Computed values

With r²SCAN+rVV10 with HSE06 band edges, we obtain for a carbon interstitial defect (C_i) in Ge4SeS3 [P-1, no. 2] (chemically ordered alloy, growth conditions giving the lowest formation energy, Δμ(C) = 0 eV with respect to elemental C) (remark: a lower state may be missing; not checked against measurements) a defect formation energy of the -2 charge state for EF at the valence band edge of 4.46 eV and a midgap formation energy of 2.85 eV. Calculations on a silver interstitial defect (Ag_i) in wurtzite BeO [P6_3mc, no. 186] (under the most favourable growth conditions for the dopant, Δμ_Ag = 0 eV relative to the elemental phase) with r²SCAN with HSE06 band edges (remark: a lower state may be missing; the guest may have taken a host atom's site; not checked against measurements) yield a defect formation energy of the 0 charge state for EF at the valence band edge of 12.80 eV and a defect formation energy of the -1 charge state for EF at the valence band edge of 20.05 eV.